Computed values

(11-20)-oriented Mo2Ru3Ni surface (space group P3m1, trigonal), 5.4-Å-thick slab / r2SCAN meta-GGA / E_surf: 2.83 J/m2
(100)-oriented W2Pt4Ni3 surface (space group C2/m, monoclinic), 8.1-Å-thick slab / HSE06 hybrid DFT (remark: doubtful: it includes the strain energy of another functional's geometry) / E_surf: 3.10 J/m2
(110)-oriented Cs2TlMnCl6 surface (space group Fm-3m, cubic), 14.9-Å-thick slab / HSE06 hybrid DFT (remark: doubtful: it includes the strain energy of another functional's geometry) / E_surf: 0.13 J/m2
(100)-oriented LaRhPF surface (space group P4/nmm, tetragonal), 3.9-Å-thick slab / r²SCAN+SOC (remark: doubtful: it includes the strain energy of another functional's geometry) / E_surf: 1.03 J/m2
(111)-oriented ordered Mg2Si0.25Sn0.75 surface (space group Pm-3m, cubic), 11.5-Å-thick slab / HSE06 hybrid DFT / E_surf: 0.51 J/m2
(100)-oriented Fr2MoOCl5 surface (space group I4mm, tetragonal), 7.3-Å-thick slab / BEEF-vdW (remark: doubtful: it includes the strain energy of another functional's geometry) / E_surf: 0.16 J/m2
AgZnGa (space group I4mm), (110) surface, 12.2 Å film / r2SCAN meta-GGA / E_surf: 0.49 J/m2
Ag3CuAl3 (space group I4mm), (110) surface, 10.5 Å film / HISS (remark: doubtful: it includes the strain energy of another functional's geometry) / E_surf: 0.95 J/m2
(100)-oriented ScHfCu surface (space group P4/nmm, tetragonal), 6.3-Å-thick slab / N12 / E_surf: 1.87 J/m2
(11-20)-oriented Hf2NbMoC4 surface (space group R3m, rhombohedral), 8.0-Å-thick slab / MS0 (remark: doubtful: it includes the strain energy of another functional's geometry) / E_surf: 3.09 J/m2
(110)-oriented Zr4CrZn3 surface (space group P4/mmm, tetragonal), 9.3-Å-thick slab / MACE-MPA-0 (machine-learned potential) / E_surf: 1.62 J/m2
(0001)-oriented MoPt3Ni3 surface (space group P63/m, hexagonal), 8.6-Å-thick slab / SevenNet-l3i5 (machine-learned potential) / E_surf: 1.68 J/m2
(100)-oriented FrNa2SbS4 surface (space group I-42m, tetragonal), 7.3-Å-thick slab / r²SCAN+rVV10 / E_surf: 0.32 J/m2
(110)-oriented Mg3Sc4Al surface (space group P4/mmm, tetragonal), 12.3-Å-thick slab / DFT-LDA (remark: doubtful: it includes the strain energy of another functional's geometry) / E_surf: 1.39 J/m2
cobalt phosphosulfide (CoPS) (space group P21/c, monoclinic), (110) face, 11.3-Å-thick slab / r2SCAN meta-GGA / E_surf: 1.83 J/m2
(110)-oriented Ta3Mo3C4 surface (space group P4mm, tetragonal), 8.8-Å-thick slab / r2SCAN meta-GGA / E_surf: 1.74 J/m2
(10-10)-oriented MgCd3Zn2S6 surface (space group P31m, trigonal), 6.0-Å-thick slab / r2SCAN meta-GGA / E_surf: 0.45 J/m2
(100)-oriented LaAgSb2 surface (space group P4/nmm, tetragonal), 8.8-Å-thick slab / DFT (PBEsol) / E_surf: 0.99 J/m2
(001)-oriented NaAsS2 surface (space group C2/c, monoclinic), 13.7-Å-thick slab / r²SCAN+rVV10 (remark: doubtful: it includes the strain energy of another functional's geometry) / E_surf: 0.26 J/m2
Y3Cu2 (space group Cmmm), (110) surface, 4.2 Å film / MACE-MPA-0 (machine-learned potential) / E_surf: 1.06 J/m2
(100)-oriented ordered Ta0.125Nb0.875 surface (space group I4/mmm, tetragonal), 9.2-Å-thick slab / HSE06 hybrid DFT (remark: doubtful: it includes the strain energy of another functional's geometry) / E_surf: 2.30 J/m2
(10-10)-oriented Mg2Eu surface (space group P63/mmc, hexagonal), 5.4-Å-thick slab / HSE06 hybrid DFT (remark: doubtful: it includes the strain energy of another functional's geometry) / E_surf: 0.60 J/m2
(100)-oriented LaNi2GeN surface (space group Cmcm, orthorhombic), 3.7-Å-thick slab / r2SCAN meta-GGA / E_surf: 1.38 J/m2
InNiO3 (space group R3c), (11-20) surface, 5.2 Å film / DFT (PBEsol) / E_surf: 0.98 J/m2